Simulation summary

[DFT (r2SCAN)] Mg-Pd-Ga compound Mg6Pd2Ga (space group #71): volume = 19.3 Å³ per atom
[DFT (r2SCAN)] In5Se (space group P4/mmm): volume = 26.2 Å³ per atom
[r2SCAN+rVV10] BaSr3Ir (space group Cmcm): volume = 45.6 Å³ per atom
[DFT (r2SCAN)] La-Co-Al compound La2Co2Al (space group #15): volume = 20.9 Å³ per atom
[r2SCAN+U] K2BiPuO6 (space group Fm-3m): volume = 15.9 Å³ per atom
[DFT (r2SCAN)] sodium lead tantalum oxide NaPbTaO5 (space group #15): volume = 14.6 Å³ per atom
[DFT (r2SCAN)] CsRbGa2H8 (space group R-3m): volume = 18.8 Å³ per atom
[DFT (r2SCAN)] La-Pt-Zn-Ga compound La2Pt3ZnGa4 (space group #115): volume = 19.6 Å³ per atom
[r2SCAN+rVV10] bismuth antimonide Bi7Sb (space group #8): volume = 35.0 Å³ per atom
[DFT (r2SCAN)] Ba2SrY2Cu2PtO10 (space group #12): volume = 14.0 Å³ per atom
[r2SCAN+U] Ra2Cu2VF12 (space group P-1): volume = 14.1 Å³ per atom
[r2SCAN+rVV10] C4H8AsOPS2 (space group #2): volume = 11.2 Å³ per atom
[DFT (r2SCAN)] sodium bismuth fluoride Na6BiF12 (space group #2): volume = 13.9 Å³ per atom
[r2SCAN+rVV10] SrFeZnP (space group P4/nmm): volume = 20.4 Å³ per atom
[r2SCAN+rVV10] K2NaNbSe4 (space group I-42m): volume = 29.0 Å³ per atom
[DFT (r2SCAN)] lithium copper tantalum sulfide Li2CuTaS4 (space group #31): volume = 20.6 Å³ per atom
[DFT (r2SCAN)] Pr-Sn compound Pr5Sn3 (space group #140): volume = 31.9 Å³ per atom
[DFT (r2SCAN)] Sr-Ca-Ni compound SrCa2Ni9 (space group #166): volume = 14.6 Å³ per atom
[DFT (r2SCAN)] yttrium neptunium sulfide Y4NpS5 (space group #139): volume = 21.3 Å³ per atom
[r2SCAN+rVV10] Rb2DyHoTe4 (space group P2/m): volume = 36.4 Å³ per atom
[DFT (r2SCAN)] LiBrF4 (space group #15): volume = 14.0 Å³ per atom
[DFT (r2SCAN)] Rh-Pt-Ga compound RhPtGa (space group #62): volume = 14.3 Å³ per atom
[r2SCAN+rVV10] Sr-Pd-Pt-Bi compound SrPdPtBi2 (space group #11): volume = 25.1 Å³ per atom
[r2SCAN+rVV10] Rb2Re3Se6 (space group C2/c): volume = 25.1 Å³ per atom